WC run on LiPtAgGa [F-43m] finished: density of states within about 0.2 eV of the Fermi energy = 0.323 states/eV per atom, avg. Fermi velocity v_F = 9.951 10⁵ m/s